(La_Hf, V_O) defect pair at the 180° domain wall parallel to (010) in the polar orthorhombic Pca2₁ phase of Hf₀.₅Zr₀.₅O₂ (with the tetragonal pattern reversed and the polar layers in register, which is locally Pbca, cations ordered in planes that alternate along c, charge +1, defect at (0, 0, 0) and (-0.25, -0.25, -0.25) of the non-polar parent's cell, 3-fold O site, one defect per 53 Å² of wall, wall moving with oxygen crossing the cation plane) was studied in HSE06 on r2SCAN+rVV10 geometries (remark: not checked against measurements; uncorrected for its images' field, which can attract the wall), where its domain-wall step barrier through the defect, easier direction equals 0.731 eV, its energy barrier for the domain wall to step through the defect in the harder direction equals 1.948 eV, its overall energy barrier for the domain wall to pass the defect, easier direction equals 0.972 eV and its largest overall uphill energy for the domain wall to get past the defect, harder of the two directions equals 2.156 eV.
Within r2SCAN on r2SCAN+rVV10 geometries, N in place of O at the 180° domain wall on (100) in polar orthorhombic (Pca21) ZrO2 (with the tetragonal pattern kept and the polar layers in register, charge -1, defect at (0.25, 0.75, 0.25) of the non-polar parent's cell, 3-fold O site, one defect per 51 Å² of wall, wall moving with oxygen staying in its cation tetrahedron) (remark: not checked against measurements; the fixed cell favours places midway through a step; depends on the cell's width; uncorrected for its images' field, which can attract the wall) is found to have a domain-wall step barrier through the defect, easier direction of 0.080 eV, an energy barrier for the domain wall to step through the defect in the harder direction of 0.195 eV, an overall energy barrier for the domain wall to pass the defect, easier direction of 0.275 eV and a largest overall uphill energy for the domain wall to get past the defect, harder of the two directions of 0.277 eV.
Within r2SCAN on r2SCAN+rVV10 geometries, magnesium substituting for aluminum at the 180-degree domain wall on (213̄0) in wurtzite AlN (an IDB* with a kink every 2½ cells, whose step moves those kinks, charge -1, one defect per 123 Å² of wall) (remark: not checked against measurements; uncorrected for its images' field, which can attract the wall) is found to have a domain-wall step barrier through the defect, easier direction of 1.219 eV, an energy barrier for the domain wall to step through the defect in the harder direction of 1.227 eV, an overall energy barrier for the domain wall to pass the defect, easier direction of 1.583 eV and a largest overall uphill energy for the domain wall to get past the defect, harder of the two directions of 1.616 eV.
hydrogen substituting for oxygen at the 180-degree domain wall on (213̄0) in wurtzite ZnO (an IDB* with a kink every 2½ cells, whose step moves those kinks, charge +1, one defect per 89 Å² of wall) was studied in r2SCAN on r2SCAN+rVV10 geometries (remark: not checked against measurements; uncorrected for its images' field, which can attract the wall), where its domain-wall step barrier through the defect, easier direction equals 0.267 eV, its energy barrier for the domain wall to step through the defect in the harder direction equals 0.268 eV, its overall energy barrier for the domain wall to pass the defect, easier direction equals 0.751 eV and its largest overall uphill energy for the domain wall to get past the defect, harder of the two directions equals 0.763 eV.
Within r2SCAN+rVV10, Gd impurity replacing Hf at the 180° DW on (010) in the polar o-phase (Pca2_1) of HfO₂ (with the tetragonal pattern reversed and the polar layers in register, which is locally Pbca, charge -1, defect at (0, 0, 0) of the non-polar parent's cell, one defect per 53 Å² of wall, wall moving with oxygen staying in its cation tetrahedron) (remark: not checked against measurements; uncorrected for its images' field, which can attract the wall) is found to have a domain-wall step barrier through the defect, easier direction of 1.979 eV, an energy barrier for the domain wall to step through the defect in the harder direction of 2.036 eV, an overall energy barrier for the domain wall to pass the defect, easier direction of 2.323 eV and a largest overall uphill energy for the domain wall to get past the defect, harder of the two directions of 2.370 eV.
Within r2SCAN+rVV10, a missing O atom at the (010) 180° domain wall of ferroelectric orthorhombic HfO₂ (space group Pca2₁) (with the tetragonal pattern reversed and the polar layers in register, which is locally Pbca, at +1% biaxial strain across the polar axis, charge +2, defect at (0.25, 0.25, 0.25) of the non-polar parent's cell, 4-fold O site, one defect per 53 Å² of wall, wall moving with oxygen crossing the cation plane) (remark: not checked against measurements; uncorrected for its images' field, which can attract the wall) is found to have a domain-wall step barrier through the defect, easier direction of 1.310 eV, an energy barrier for the domain wall to step through the defect in the harder direction of 1.322 eV, an overall energy barrier for the domain wall to pass the defect, easier direction of 1.375 eV and a largest overall uphill energy for the domain wall to get past the defect, harder of the two directions of 1.375 eV.
yttrium substituting for aluminum at the 180-degree domain wall on (112̄0) in wurtzite AlN (the armchair inversion boundary, charge 0, one defect per 107 Å² of wall, wall moving held flat) was studied in PBEsol on r2SCAN+rVV10 geometries (remark: not checked against measurements), where its domain-wall step barrier through the defect, easier direction equals 1.677 eV, its energy barrier for the domain wall to step through the defect in the harder direction equals 1.677 eV, its overall energy barrier for the domain wall to pass the defect, easier direction equals 1.965 eV, its largest overall uphill energy for the domain wall to get past the defect, harder of the two directions equals 1.966 eV and its domain-wall propagation barrier in the absence of the defect, at equal wall area equals 1.873 eV.
Within r2SCAN+rVV10, Sr impurity replacing Hf at the 180° DW on (100) in the polar o-phase (Pca2_1) of Hf₀.₅Zr₀.₅O₂ (with the tetragonal pattern reversed and the polar layers in register, cations ordered in planes that alternate along c, charge -2, defect at (0, 0, 0) of the non-polar parent's cell, one defect per 51 Å² of wall, wall moving with oxygen crossing the cation plane) (remark: not checked against measurements; uncorrected for its images' field, which can attract the wall) is found to have a domain-wall step barrier through the defect, easier direction of 0.055 eV, an energy barrier for the domain wall to step through the defect in the harder direction of 0.303 eV, an overall energy barrier for the domain wall to pass the defect, easier direction of 0.447 eV and a largest overall uphill energy for the domain wall to get past the defect, harder of the two directions of 0.480 eV.
Within PBEsol on r2SCAN+rVV10 geometries, the F_O defect at the (112̄0) 180° domain wall in R3c LiNbO₃ (the Y wall, charge +1, defect at (0.25, 0.625, 0.875) of the non-polar parent's rhombohedral cell, one defect per 82 Å² of wall) (remark: not checked against measurements; uncorrected for its images' field, which can attract the wall) is found to have a domain-wall step barrier through the defect, easier direction of 0.080 eV, an energy barrier for the domain wall to step through the defect in the harder direction of 0.198 eV, an overall energy barrier for the domain wall to pass the defect, easier direction of 0.217 eV and a largest overall uphill energy for the domain wall to get past the defect, harder of the two directions of 0.233 eV.
Within HSE06 on r2SCAN+rVV10 geometries, Gd impurity replacing Hf at the 180° DW on (100) in the polar o-phase (Pca2_1) of Hf₀.₅Zr₀.₅O₂ (with the tetragonal pattern reversed and the polar layers in register, cations ordered in planes that alternate along c, charge -1, defect at (0, 0, 0) of the non-polar parent's cell, one defect per 51 Å² of wall, wall moving with oxygen crossing the cation plane) (remark: not checked against measurements; uncorrected for its images' field, which can attract the wall) is found to have a domain-wall step barrier through the defect, easier direction of 0.019 eV, an energy barrier for the domain wall to step through the defect in the harder direction of 0.232 eV, an overall energy barrier for the domain wall to pass the defect, easier direction of 0.316 eV and a largest overall uphill energy for the domain wall to get past the defect, harder of the two directions of 0.330 eV.
Mg in place of Zr at the 180° domain wall on (010) in polar orthorhombic (Pca21) ZrO2 (with the tetragonal pattern reversed and the polar layers in register, which is locally Pbca, charge -2, defect at (0, 0, 0) of the non-polar parent's cell, one defect per 54 Å² of wall, wall moving with oxygen crossing the cation plane) was studied in PBEsol on r2SCAN+rVV10 geometries (remark: not checked against measurements; uncorrected for its images' field, which can attract the wall), where its domain-wall step barrier through the defect, easier direction equals 0.728 eV, its energy barrier for the domain wall to step through the defect in the harder direction equals 0.772 eV, its overall energy barrier for the domain wall to pass the defect, easier direction equals 0.740 eV and its largest overall uphill energy for the domain wall to get past the defect, harder of the two directions equals 0.772 eV.
Within HSE06 on r2SCAN+rVV10 geometries, W impurity replacing Hf at the 180° DW on (010) in the polar o-phase (Pca2_1) of HfO₂ (with the tetragonal pattern reversed and the polar layers in register, which is locally Pbca, charge +2, defect at (0, 0, 0) of the non-polar parent's cell, one defect per 53 Å² of wall, wall moving with oxygen crossing the cation plane) (remark: not checked against measurements; uncorrected for its images' field, which can attract the wall) is found to have a domain-wall step barrier through the defect, easier direction of 1.045 eV, an energy barrier for the domain wall to step through the defect in the harder direction of 1.108 eV, an overall energy barrier for the domain wall to pass the defect, easier direction of 1.282 eV and a largest overall uphill energy for the domain wall to get past the defect, harder of the two directions of 1.283 eV.
Within HSE06 on r2SCAN+rVV10 geometries, N in place of O at the 180° domain wall on (110) in polar orthorhombic (Pca21) HfO2 (with the tetragonal pattern reversed and the polar layers in register, charge -1, defect at (0.25, 0.75, 0.25) of the non-polar parent's cell, 3-fold O site, one defect per 73 Å² of wall, wall moving with oxygen crossing the cation plane) (remark: not checked against measurements; depends on the cell's width; uncorrected for its images' field, which can attract the wall) is found to have a domain-wall step barrier through the defect, easier direction of 0.259 eV, an energy barrier for the domain wall to step through the defect in the harder direction of 0.377 eV, an overall energy barrier for the domain wall to pass the defect, easier direction of 0.388 eV and a largest overall uphill energy for the domain wall to get past the defect, harder of the two directions of 0.391 eV.
Within PBEsol on r2SCAN+rVV10 geometries, a missing O atom at the (010) 180° domain wall of ferroelectric orthorhombic Hf₀.₅Zr₀.₅O₂ (space group Pca2₁) (with the tetragonal pattern reversed and the polar layers in register, which is locally Pbca, cations ordered in planes that alternate along c, at +1% biaxial strain across the polar axis, charge +2, defect at (0.25, 0.25, 0.25) of the non-polar parent's cell, 4-fold O site, one defect per 53 Å² of wall, wall moving with oxygen crossing the cation plane) (remark: not checked against measurements; uncorrected for its images' field, which can attract the wall) is found to have a domain-wall step barrier through the defect, easier direction of 1.141 eV, an energy barrier for the domain wall to step through the defect in the harder direction of 1.174 eV, an overall energy barrier for the domain wall to pass the defect, easier direction of 1.150 eV and a largest overall uphill energy for the domain wall to get past the defect, harder of the two directions of 1.224 eV.
Within r2SCAN on r2SCAN+rVV10 geometries, chromium substituting for aluminum at the 180-degree domain wall on (112̄0) in wurtzite AlN (the armchair inversion boundary, charge 0, one defect per 107 Å² of wall, wall moving held flat) (remark: not checked against measurements) is found to have a domain-wall step barrier through the defect, easier direction of 1.857 eV, an energy barrier for the domain wall to step through the defect in the harder direction of 1.857 eV, an overall energy barrier for the domain wall to pass the defect, easier direction of 2.272 eV, a largest overall uphill energy for the domain wall to get past the defect, harder of the two directions of 2.306 eV and a domain-wall propagation barrier in the absence of the defect, at equal wall area of 2.048 eV.
Within PBEsol on r2SCAN+rVV10 geometries, Fe substituting for Ti with an associated O vacancy at the (100) 180° domain wall in the tetragonal phase of PbTiO₃ (with a and b clamped to SrTiO3, charge +1, defect at (0.5, 0.5, 0.5) and (0, 0.5, 0.5) of the non-polar parent's cell, one defect per 65 Å² of wall, wall moving held flat) (remark: not checked against measurements; uncorrected for its images' field, which can attract the wall) is found to have a domain-wall step barrier through the defect, easier direction of 0.093 eV, an energy barrier for the domain wall to step through the defect in the harder direction of 0.333 eV, an overall energy barrier for the domain wall to pass the defect, easier direction of 0.619 eV and a largest overall uphill energy for the domain wall to get past the defect, harder of the two directions of 0.620 eV.
a vacancy of Li at the 180° domain wall on (11-20) in R3c LiNbO3 (the Y wall, charge -1, defect at (0.25, 0.25, 0.25) of the non-polar parent's rhombohedral cell, one defect per 82 Å² of wall) was studied in r2SCAN+rVV10 (remark: not checked against measurements; uncorrected for its images' field, which can attract the wall), where its domain-wall step barrier through the defect, easier direction equals 0.112 eV, its energy barrier for the domain wall to step through the defect in the harder direction equals 0.163 eV, its overall energy barrier for the domain wall to pass the defect, easier direction equals 0.319 eV and its largest overall uphill energy for the domain wall to get past the defect, harder of the two directions equals 0.320 eV.
Within HSE06 on r2SCAN+rVV10 geometries, O-bound H⁺ at the 180° DW on (100) in o-Hf₀.₅Zr₀.₅O₂ (Pca2_1) (with the tetragonal pattern reversed and the polar layers in register, cations ordered in planes that alternate along c, charge +1, defect at (0.25, 0.75, 0.25) of the non-polar parent's cell, 3-fold O site, one defect per 51 Å² of wall, wall moving with oxygen crossing the cation plane) (remark: not checked against measurements; uncorrected for its images' field, which can attract the wall) is found to have a domain-wall step barrier through the defect, easier direction of 0.011 eV, an energy barrier for the domain wall to step through the defect in the harder direction of 0.240 eV, an overall energy barrier for the domain wall to pass the defect, easier direction of 0.488 eV and a largest overall uphill energy for the domain wall to get past the defect, harder of the two directions of 0.500 eV.
Within r2SCAN on r2SCAN+rVV10 geometries, neodymium substituting for aluminum at the 180-degree domain wall on (101̄0) in wurtzite AlN (the zigzag inversion boundary IDB*, charge 0, one defect per 93 Å² of wall, wall moving held flat) (remark: not checked against measurements) is found to have a domain-wall step barrier through the defect, easier direction of 3.418 eV, an energy barrier for the domain wall to step through the defect in the harder direction of 3.471 eV, an overall energy barrier for the domain wall to pass the defect, easier direction of 3.538 eV, a largest overall uphill energy for the domain wall to get past the defect, harder of the two directions of 3.584 eV and a domain-wall propagation barrier in the absence of the defect, at equal wall area of 3.110 eV.
Within PBEsol on r2SCAN+rVV10 geometries, the Hf_Nb defect at the (112̄0) 180° domain wall in R3c LiNbO₃ (the Y wall, charge -1, defect at (0.5, 0.5, 0.5) of the non-polar parent's rhombohedral cell, one defect per 82 Å² of wall) (remark: not checked against measurements; uncorrected for its images' field, which can attract the wall) is found to have a domain-wall step barrier through the defect, easier direction of 0.106 eV, an energy barrier for the domain wall to step through the defect in the harder direction of 0.108 eV, an overall energy barrier for the domain wall to pass the defect, easier direction of 0.270 eV and a largest overall uphill energy for the domain wall to get past the defect, harder of the two directions of 0.273 eV.
the N_O defect at the (112̄0) 180° domain wall in R3c LiNbO₃ (the Y wall, charge -1, defect at (0.25, 0.625, 0.875) of the non-polar parent's rhombohedral cell, one defect per 82 Å² of wall) was studied in r2SCAN on r2SCAN+rVV10 geometries (remark: not checked against measurements; uncorrected for its images' field, which can attract the wall), where its domain-wall step barrier through the defect, easier direction equals 0.085 eV, its energy barrier for the domain wall to step through the defect in the harder direction equals 0.204 eV, its overall energy barrier for the domain wall to pass the defect, easier direction equals 0.398 eV and its largest overall uphill energy for the domain wall to get past the defect, harder of the two directions equals 0.434 eV.
hydrogen substituting for nitrogen at the 180-degree domain wall on (112̄0) in wurtzite AlN (the armchair inversion boundary, charge +2, one defect per 107 Å² of wall, wall moving held flat) was studied in r2SCAN on r2SCAN+rVV10 geometries (remark: not checked against measurements; uncorrected for its images' field, which can attract the wall), where its domain-wall step barrier through the defect, easier direction equals 1.747 eV, its energy barrier for the domain wall to step through the defect in the harder direction equals 1.747 eV, its overall energy barrier for the domain wall to pass the defect, easier direction equals 2.427 eV and its largest overall uphill energy for the domain wall to get past the defect, harder of the two directions equals 2.428 eV.
Within r2SCAN on r2SCAN+rVV10 geometries, Si impurity replacing Hf at the 180° DW on (010) in the polar o-phase (Pca2_1) of Hf₀.₅Zr₀.₅O₂ (with the tetragonal pattern kept and the polar layers in register, cations ordered in planes that alternate along c, charge 0, defect at (0, 0, 0) of the non-polar parent's cell, one defect per 53 Å² of wall, wall moving with oxygen staying in its cation tetrahedron) (remark: not checked against measurements; the defect partly reverses its neighbours) is found to have a domain-wall step barrier through the defect, easier direction of 0.037 eV, an energy barrier for the domain wall to step through the defect in the harder direction of 0.491 eV, an overall energy barrier for the domain wall to pass the defect, easier direction of 1.045 eV and a largest overall uphill energy for the domain wall to get past the defect, harder of the two directions of 1.046 eV.
La impurity replacing Hf at the 180° DW on (010) in the polar o-phase (Pca2_1) of HfO₂ (with the tetragonal pattern kept and the polar layers in register, charge -1, defect at (0, 0, 0) of the non-polar parent's cell, one defect per 53 Å² of wall, wall moving with oxygen staying in its cation tetrahedron) was studied in PBEsol on r2SCAN+rVV10 geometries (remark: not checked against measurements; uncorrected for its images' field, which can attract the wall), where its domain-wall step barrier through the defect, easier direction equals 0.032 eV, its energy barrier for the domain wall to step through the defect in the harder direction equals 0.429 eV, its overall energy barrier for the domain wall to pass the defect, easier direction equals 0.480 eV and its largest overall uphill energy for the domain wall to get past the defect, harder of the two directions equals 0.649 eV.
Zr in place of Ti at the 180° domain wall on (100) in tetragonal BaTiO3 (with a and b clamped to SrTiO3, charge 0, defect at (0.5, 0.5, 0.5) of the non-polar parent's cell, one defect per 65 Å² of wall, wall moving held flat) was studied in HSE06 on r2SCAN+rVV10 geometries (remark: not checked against measurements; may not be converged with the cell's length), where its domain-wall step barrier through the defect, easier direction equals 0.230 eV, its energy barrier for the domain wall to step through the defect in the harder direction equals 0.230 eV, its overall energy barrier for the domain wall to pass the defect, easier direction equals 0.441 eV, its largest overall uphill energy for the domain wall to get past the defect, harder of the two directions equals 0.441 eV and its domain-wall propagation barrier in the absence of the defect, at equal wall area equals 0.413 eV.
Within r2SCAN+rVV10, scandium substituting for aluminum at the 180-degree domain wall on (101̄0) in wurtzite AlN (the zigzag inversion boundary IDB*, at +2% biaxial strain across the polar axis, charge 0, one defect per 93 Å² of wall, wall moving held flat) (remark: not checked against measurements) is found to have a domain-wall step barrier through the defect, easier direction of 2.429 eV, an energy barrier for the domain wall to step through the defect in the harder direction of 2.592 eV, an overall energy barrier for the domain wall to pass the defect, easier direction of 2.658 eV, a largest overall uphill energy for the domain wall to get past the defect, harder of the two directions of 2.670 eV and a domain-wall propagation barrier in the absence of the defect, at equal wall area of 2.525 eV.
Ge impurity replacing Zr at the 180° DW on (010) in the polar o-phase (Pca2_1) of ZrO₂ (with the tetragonal pattern reversed and the polar layers in register, which is locally Pbca, charge 0, defect at (0, 0, 0) of the non-polar parent's cell, one defect per 54 Å² of wall, wall moving with oxygen crossing the cation plane) was studied in PBEsol on r2SCAN+rVV10 geometries (remark: not checked against measurements), where its domain-wall step barrier through the defect, easier direction equals 0.460 eV, its energy barrier for the domain wall to step through the defect in the harder direction equals 0.793 eV, its overall energy barrier for the domain wall to pass the defect, easier direction equals 1.020 eV, its largest overall uphill energy for the domain wall to get past the defect, harder of the two directions equals 1.020 eV and its domain-wall propagation barrier in the absence of the defect, at equal wall area equals 0.650 eV.
Be impurity replacing Hf at the 180° DW on (010) in the polar o-phase (Pca2_1) of Hf₀.₅Zr₀.₅O₂ (with the tetragonal pattern reversed and the polar layers in register, which is locally Pbca, cations ordered in planes that alternate along c, charge -2, defect at (0, 0, 0) of the non-polar parent's cell, one defect per 53 Å² of wall, wall moving with oxygen crossing the cation plane) was studied in r2SCAN+rVV10 (remark: not checked against measurements; uncorrected for its images' field, which can attract the wall), where its domain-wall step barrier through the defect, easier direction equals 0.853 eV, its energy barrier for the domain wall to step through the defect in the harder direction equals 0.906 eV, its overall energy barrier for the domain wall to pass the defect, easier direction equals 0.896 eV and its largest overall uphill energy for the domain wall to get past the defect, harder of the two directions equals 0.906 eV.
Er impurity replacing Hf at the 180° DW on (010) in the polar o-phase (Pca2_1) of Hf₀.₅Zr₀.₅O₂ (with the tetragonal pattern reversed and the polar layers in register, which is locally Pbca, cations ordered in planes that alternate along c, charge -1, defect at (0, 0, 0) of the non-polar parent's cell, one defect per 53 Å² of wall, wall moving with oxygen crossing the cation plane) was studied in LDA on r2SCAN+rVV10 geometries (remark: not checked against measurements; uncorrected for its images' field, which can attract the wall), where its domain-wall step barrier through the defect, easier direction equals 0.822 eV, its energy barrier for the domain wall to step through the defect in the harder direction equals 0.863 eV, its overall energy barrier for the domain wall to pass the defect, easier direction equals 0.827 eV and its largest overall uphill energy for the domain wall to get past the defect, harder of the two directions equals 0.863 eV.
Ta impurity replacing Hf at the 180° DW on (010) in the polar o-phase (Pca2_1) of HfO₂ (with the tetragonal pattern reversed and the polar layers in register, which is locally Pbca, charge +1, defect at (0, 0, 0) of the non-polar parent's cell, one defect per 53 Å² of wall, wall moving with oxygen crossing the cation plane) was studied in r2SCAN on r2SCAN+rVV10 geometries (remark: not checked against measurements; uncorrected for its images' field, which can attract the wall), where its domain-wall step barrier through the defect, easier direction equals 0.939 eV, its energy barrier for the domain wall to step through the defect in the harder direction equals 0.940 eV, its overall energy barrier for the domain wall to pass the defect, easier direction equals 0.995 eV and its largest overall uphill energy for the domain wall to get past the defect, harder of the two directions equals 0.995 eV.
a proton bound to O at the 180° domain wall on (100) in tetragonal BaTiO3 (with a and b clamped to SrTiO3, charge +1, defect at (0, 0.5, 0.5) of the non-polar parent's cell, one defect per 65 Å² of wall, wall moving held flat) was studied in PBEsol on r2SCAN+rVV10 geometries (remark: not checked against measurements; uncorrected for its images' field, which can attract the wall), where its domain-wall step barrier through the defect, easier direction equals 0.306 eV, its energy barrier for the domain wall to step through the defect in the harder direction equals 0.321 eV, its overall energy barrier for the domain wall to pass the defect, easier direction equals 0.322 eV and its largest overall uphill energy for the domain wall to get past the defect, harder of the two directions equals 0.326 eV.
Within HSE06 on r2SCAN+rVV10 geometries, calcium substituting for aluminum at the 180-degree domain wall on (101̄0) in wurtzite AlN (the zigzag inversion boundary IDB*, charge -1, one defect per 185 Å² of wall, wall moving held flat) (remark: not checked against measurements; uncorrected for its images' field, which can attract the wall) is found to have a domain-wall step barrier through the defect, easier direction of 5.799 eV, an energy barrier for the domain wall to step through the defect in the harder direction of 6.121 eV, an overall energy barrier for the domain wall to pass the defect, easier direction of 6.095 eV and a largest overall uphill energy for the domain wall to get past the defect, harder of the two directions of 6.121 eV.